{"compound": "Hf4Ni4BiSb3", "space_group": "Fmm2, No. 42", "method": "OFR2", "computed VBM–CBM gap [eV]": 0.00}